Calculated properties

Calculations on AsCa₃Sb [#221] (under uniaxial strain of +2.4% in the [110] direction, other dimensions fixed) with PBEsol yield a lowest optical phonon frequency at Γ (imaginary shown as negative) of -68.36 cm-1.